the reaction O2* → 2 O* on Ru(0001) precovered with 1.3 hfac per nm², 1.59 nm² cell, hfac: hexafluoroacetylacetonate by harmonic transition-state theory on r²SCAN+rVV10//rev-vdW-DF2 (remark: the same calculation in rev-vdW-DF2 missed its lab check on clean surfaces' barriers; no saddle was found on the path) => base-10 logarithm of the per-site reverse rate constant in s⁻¹ at 300 °C and unit coverages -24.1